Simulation summary

NbPdCu4 (F-43m) / optB88-vdW / density of states within about 0.4 eV of the Fermi level 0.554 states/eV per atom
BaCaMnCoO5 (I4/mmm) / N12 / magnetic moment 0.54 μB per atom